{"formula": "SrAuP", "sg": "P-6m2", "xc": "OFR2", "density of states N(E) averaged over approximately E_F ± 0.4 eV [states/eV per atom]": 0.233}
{"formula": "CsCd4P3", "sg": "P4/mmm", "case": "neutral H_i, vs. pure elements, 32 atoms/cell", "xc": "rSCAN", "remark": "doubtful: it includes the strain energy of another functional's geometry", "formation enthalpy [eV]": 0.75}
{"formula": "MgTaRuIr", "sg": "F-43m", "case": "Al_Mg, site fraction 1/8", "xc": "HSE", "computed largest gap near E_F [eV]": 0.384, "computed energy gap between occupied and unoccupied states [eV]": 0.000}
{"formula": "ScInAl(11-20) surface", "sg": "P-6m2", "case": "slab thickness = 11.6 Å", "xc": "WC", "computed band-gap energy [eV]": 0.00}
{"formula": "Sr2Au3Ag", "sg": "Cm", "xc": "MACE-MPA-0 (machine-learned potential)", "mean atomic volume [Å^3/atom]": 25.7}
{"formula": "MgHg3Te4", "sg": "R3m", "xc": "r2SCAN+D3(BJ)-ATM+SOC", "remark": "doubtful: it includes the strain energy of another functional's geometry", "ΔE_f [eV per atom]": -0.41}
{"formula": "TaNi4Cu", "sg": "F-43m", "case": "neutral V_Cu, vs. pure elements, 24 atoms/cell", "xc": "HSE", "remark": "doubtful: it includes the strain energy of another functional's geometry", "formation enthalpy [eV]": 1.92}
{"formula": "BaNi4Au8", "sg": "I4/mmm", "case": "neutral O_i, vs. pure elements, 26 atoms/cell", "xc": "BEEF-vdW", "remark": "doubtful: it includes the strain energy of another functional's geometry", "formation enthalpy [eV]": 0.40}
{"formula": "La6Pd9Au3Si2Sb10", "sg": "P1", "case": "middle pair", "xc": "mBEEF", "remark": "doubtful: it includes the strain energy of another functional's geometry", "pair interaction energy (negative = attractive) [eV]": -0.181}
{"formula": "La2CoPtGe4(110) surface", "sg": "Amm2", "case": "slab thickness = 7.6 Å", "xc": "r²SCAN", "remark": "doubtful", "density of states N(E) averaged over approximately E_F ± 0.2 eV [states/eV per atom]": 0.492, "spin polarization around the Fermi energy [%]": -4.45, "largest local spin magnetic moment μ_spin [μB]": 1.700}
{"formula": "Ta5Ru3", "sg": "P4/mmm", "case": "(110) surface, 9.0 Å film", "xc": "HSE", "computed band-gap energy [eV]": 0.00}
{"formula": "BaLaPd2P2(11-20) surface", "sg": "P-3m1", "case": "slab thickness = 10.5 Å", "xc": "r²SCAN", "avg. NN distance r_NN [Å]": 2.646, "slab thickness between the outermost nuclei [Å]": 8.838, "shortest nearest-neighbor distance [Å]": 2.372}
{"formula": "Ta3NbSe3S3", "sg": "Pm", "xc": "LAK", "remark": "doubtful: it includes the strain energy of another functional's geometry", "ΔH_mix relative to Nb4Se3S3 (Pm) and Ta4Se3S3 (Pm) [meV/atom]": -12.06}
{"formula": "Zn2Sn2P3Sb", "sg": "C2", "case": "Si_Sb, site fraction 1/4", "xc": "SOGGA11", "remark": "doubtful: it includes the strain energy of another functional's geometry", "ΔE_sub [eV]": 0.63}
{"formula": "Zr2N2S", "sg": "P-3m1", "case": "(11-20) surface, 7.2 Å film", "xc": "HSE", "ionisation energy [eV]": 4.76}
{"formula": "CaHfN2(11-20) surface", "sg": "R-3m", "case": "slab thickness = 11.4 Å", "xc": "HSE", "computed lowest direct band-gap energy E_dir [eV]": 1.628}
{"formula": "Ti3AuC", "sg": "Cmcm", "case": "Si_C, site fraction 1/6", "xc": "GGA-PBEsol", "density of states N(E) averaged over approximately E_F ± 0.4 eV [states/eV per atom]": 0.801}
{"formula": "KLaYMnO5", "sg": "Imm2", "xc": "SevenNet-0 (machine-learned potential)", "mean atomic volume [Å^3/atom]": 14.8}
{"formula": "Ca5Sb3", "sg": "P63/mcm", "case": "Bi_Sb, site fraction 1/12", "xc": "HSE", "density of states N(E) averaged over approximately E_F ± 0.4 eV [states/eV per atom]": 0.216}
{"formula": "CuNiV2O7", "sg": "Cc", "xc": "r²SCAN", "G_H [GPa]": 32.90, "isotropic Young's modulus in the Voigt–Reuss–Hill (VRH) scheme [GPa]": 88.36, "largest local spin magnetic moment μ_spin [μB]": 1.645, "VRH Poisson's ratio": 0.343, "polycrystalline longitudinal elastic wave velocity v_l [km s⁻¹]": 5.969, "v_t (polycrystal) [km s⁻¹]": 2.920}
{"formula": "Zr3AlC2 MAX phase", "sg": "P63/mmc", "case": "Y substituting for Zr (6-fold site), 1 in 18", "xc": "HSE", "ΔE_sub [eV]": 1.66}
{"formula": "Nb7Ru", "sg": "I4/mmm", "case": "neutral V_Nb (site 1 of 3), cell size N_atoms = 32", "xc": "HSE", "density of states N(E) averaged over approximately E_F ± 0.4 eV [states/eV per atom]": 0.762}
{"formula": "Hf2TaNb3N6", "sg": "P3m1", "case": "neutral Hf vacancy (site 1 of 2), 48-atom cell", "xc": "MS-B86bl", "density of states N(E) averaged over approximately E_F ± 0.4 eV [states/eV per atom]": 0.273}
{"formula": "Pd4Ag(001) surface", "sg": "Immm", "case": "slab thickness = 13.8 Å", "xc": "HSE", "workfunction [eV]": 5.09}